formula & system & theory & shortest distance from the molecule's F to the surface's W [Å] & height of the precursor's Mo above the undisturbed layer's top heavy atom [Å] & net Bader charge of the adsorbed molecule [e] \\
\hline
W(110) (clean surface) & MoF6 adsorbed on a full inhibitor layer of butanethiol (bound by BuSH → C4H9* + S* + ½ H2; 2.7 per nm²), less one molecule per cell,, simulation cell cross-section 1.48 nm² & r2SCAN+rVV10 & 2.07 & -1.0 & -1.60 \\